Formula, Space group, observed, Theory, Remark, Computed energy gap [eV]
GeS, P3m1, "GeS (orthorhombic, Pnma): band gap = 1.65 eV (direct)", r2SCAN+rVV10, doubtful: it relaxed to a cell whose proportions differ from the given one's by over 8%, 0.67